Calculations on tetragonal MgHgCd [I4mm] with DFT (PBEsol) yield an E_f of -0.16 eV atom⁻¹.
Experiment gives Ta2O5 (phase not stated) a formation enthalpy of -2090 kJ/mol, or -3.094 eV/atom (298 K). Calculations on tetragonal Ta2O5 [I-4] with DFT (PBEsol) yield an E_f of -2.88 eV atom⁻¹.
Calculations on monoclinic NaNbO2F2 [Pc] with r2SCAN+rVV10 yield an E_f of -3.08 eV atom⁻¹.
Calculations on tetragonal HfGaAlSi [I-4m2] with r2SCAN meta-GGA yield an E_f of -0.30 eV atom⁻¹.
Measurements on ZnI2 (I41/acd) find a formation enthalpy of -49.8 kcal/mol (298 K). Calculations on tetragonal ZnI2 [P-4m2] with r2SCAN+rVV10 yield an E_f of -0.67 eV atom⁻¹.
In experiments on PdBr2 (P21/c), the formation enthalpy is -104.6 kJ/mol (single crystal, 298 K). With r2SCAN+rVV10, we obtain for monoclinic PdBr2 [C2/m] an E_f of -0.37 eV atom⁻¹.
Calculations on cubic CoSbS [P213] with r2SCAN meta-GGA yield an E_f of -0.35 eV atom⁻¹.
With r2SCAN+rVV10, we obtain for tetragonal BaAg2SnAs [I4mm] an E_f of -0.53 eV atom⁻¹.
With r2SCAN+rVV10, we obtain for rhombohedral RbBiS2 [R-3m] an E_f of -0.93 eV atom⁻¹.
With r2SCAN meta-GGA, we obtain for orthorhombic Ca2NiAs [Cmcm] an E_f of -0.68 eV atom⁻¹.
With r2SCAN+rVV10, we obtain for hexagonal CaAgSb [P63mc] an E_f of -0.80 eV atom⁻¹.
Calculations on hexagonal Li7B2 [P-6m2] with r2SCAN meta-GGA yield an E_f of -0.08 eV atom⁻¹.
With r2SCAN meta-GGA, we obtain for LaCd3InSe5 [P3m1] an E_f of -1.05 eV atom⁻¹.
With r2SCAN+U, we obtain for monoclinic Li2CrF5 [C2/m] an E_f of -3.11 eV atom⁻¹.
With r2SCAN+rVV10, we obtain for SrMg2Bi2 [P-3m1] an E_f of -0.75 eV atom⁻¹.
Calculations on orthorhombic SiNCl [Pmmn] with r2SCAN+D4 yield an E_f of -1.05 eV atom⁻¹.
Calculations on rhombohedral AgHf4N3 [R-3m] with r2SCAN meta-GGA yield an E_f of -1.42 eV atom⁻¹.
With r2SCAN+rVV10, we obtain for trigonal AgCd2TaF6 [P-31m] an E_f of -2.43 eV atom⁻¹.
With vdW-DF3-opt2, we obtain for rhombohedral BaSn2As2 [R-3m] an E_f of -0.60 eV atom⁻¹.
With r2SCAN meta-GGA, we obtain for hexagonal ScBe5 [P6/mmm] an E_f of -0.21 eV atom⁻¹.
With rev-vdW-DF2, we obtain for BaCdTlH [P4/nmm] an E_f of -0.37 eV atom⁻¹.
With r2SCAN meta-GGA, we obtain for orthorhombic Li2TeO4 [Cmmm] an E_f of -1.61 eV atom⁻¹.
Calculations on cubic TiMnCoPd [F-43m] with r2SCAN meta-GGA yield an E_f of -0.37 eV atom⁻¹.
Calculations on tetragonal KNaLi12S7 [P4/nmm] with r2SCAN+rVV10 yield an E_f of -1.48 eV atom⁻¹.